Computed values

DFT-HSE06 gives N on O's site next to Si on Hf's site in HfO2 (space group Pca21) (charge 0, spin 1/2, on the O site with 3 Hf at a mean 2.10 Å, about C1 symmetry, nucleus: O with 4 Hf at 2.11 to 2.27 Å, 2.88 Å from the atom with the most spin) (remark: this charge is never the stable one; the electron may be partly the host's own) a ¹⁷O A_iso of -6.55 MHz, an anisotropic ¹⁷O hyperfine coupling constant b (A∥ = a + 2b) of -2.91 MHz, an electric quadrupole interaction constant eQV_zz/h of O-17 of -1.56 MHz, an EFG asymmetry parameter η of 0.37, a spin-up minus spin-down electron count in the atom's Voronoi cell of 0.017 electrons and a l = 0 projected spin population in the atom's PAW sphere of 0.001 electrons.
HSE06 on r2SCAN geometries predicts that amorphous GeSe with one added Mo atom (charge +5, Fermi level at the gap centre, ⟨lowest-energy site⟩ averaged over the simulation cells) (remark: not checked against measurements; a learned potential made the glass) has a dissolution energy with respect to a free Mo atom of -2.65 eV.
r2SCAN+rVV10 gives a shorted capacitor of wurtzite Al0.67Sc0.33N (0001) between Ti-ended TiN(111) electrodes (8 cation planes thick, ordered alloy with zigzag chains of the rarer cation, rock-salt TiN strained to fit the film, abrupt single-domain model, with 1 N removed and 1 O added for each outermost cation at its top interface, polarized toward the top interface) (remark: not checked against measurements; the electrode is strained by up to 5.6%; a band edge is near the Fermi level in r2SCAN+rVV10, so carriers may spill into the film) a change in electron barrier height at the top interface relative to the stoichiometric interface of -1.73 eV.
DFT-HSE06 gives interstitial Ir in alpha-Al2O3 (space group R-3c) (charge 0, spin 1/2, about C1 symmetry, nucleus: O with 3 Al at 1.84 to 1.88 Å and 1 Ir at 2.01 Å, 2.01 Å from the atom with the most spin) (remark: this charge is never the stable one) a ¹⁷O principal hyperfine coupling constant (smallest in magnitude) of -15.7 MHz, a principal component of A(¹⁷O) with the second-largest magnitude of -16.6 MHz, a largest-magnitude principal value of the ¹⁷O hyperfine tensor of -49.2 MHz and a core spin-polarisation contribution to A_iso(¹⁷O) of 7.42 MHz.